With r2SCAN meta-GGA, we obtain for SiAsN3 (#4) a V/N of 12.4 Å3/atom. Calculations on InY3Se6 (#36) with an independent-particle absorption spectrum (r²SCAN, shifted to HSE06's gap) yield a calculated absorption onset relative to the band gap of 0.34 eV, a double refraction for 589 nm light of 0.121 and a refractive index at a wavelength of 589 nm of 2.86. Calculations on Sr3AsP (P21/c) with Boltzmann equation in r²SCAN yield a fraction of the phonon thermal conductivity carried by interband tunneling at 300 K (r2SCAN BTE) of 16.57 %, a κL,max/κL,min at 300 K (r2SCAN, BTE) of 1.34, a smallest eigenvalue of the κL tensor at 300 K (r2SCAN-BTE) of 1.15 W/m·K, a ⟨Γ/ω⟩ (phonon BTE, r2SCAN, 300 K) of 2.32 % and a directionally averaged lattice contribution to the thermal conductivity at 300 K (DFT, r2SCAN) of 1.39 W/m·K. Calculations on InGeCl3 (R3c) with HSE06 hybrid DFT (remark: relaxed again to a c axis 14% longer than its try's) yield a highest Γ-point phonon frequency without LO–TO splitting (HSE06) of 312 cm-1, a maximum IR mode intensity calculated with HSE06 of 379 km/mol per formula unit, a total IR intensity per unit volume (HSE06) of 4.42 km/mol per Å³, a fraction of the total IR intensity in the strongest line (HSE06) of 48 % and a HSE06 frequency of the most intense IR mode of 227 cm-1.